First-principles data

## hexagonal La2O3 [P-3m1], Si on La's site next to interstitial H, charge 0, Cs symmetry
DFT (r2SCAN) results
mean distance from H to 3 La neighbours (for the defect's H, 70-site cell, one k-point): 2.492 Å
mean distance from Si to 4 O neighbours (for the defect's Si, 70-site cell, one k-point): 1.652 Å
net spin moment: 0 μB